trigonal Ge$_5$SiC$_2$ [P3m1, No. 156], As$_\text{Ge}$ (next to 3 Ge and 1 Si), 1 in 20 by PET-OMAD-S (machine-learned potential) => substitutional energy 0.10 eV
Si2CGe [P3m1], As substituting for C, 1 in 9 by rVV10 (remark: doubtful: it includes the strain energy of another functional's geometry) => substitutional energy -0.81 eV
rhombohedral Ti$_4$C$_3$N [R$\bar{3}$m, No. 166], S$_\text{N}$, 1 in 4 by PBE => substitutional energy 2.06 eV
trigonal Mg$_2$AsI [P3m1, No. 156], Al$_\text{Mg}$ (3-fold site), under -0.75% of biaxial strain in the (0001) plane (on the ordered crystal's own axes), 1 in 18 by vdW-DF-cx (remark: doubtful: it includes the strain energy of another functional's geometry) => substitutional energy 1.04 eV